Computed values

When a neutral As vacancy in In2Al2P3As [P1] (under +0.5% of biaxial strain in the (001) plane (on the ordered crystal's own axes), 32-atom cell) is calculated with DFT (PBEsol), the total spin magnetic moment of the cell is 1 Bohr magnetons and the maximum local spin moment is 0.094 Bohr magnetons.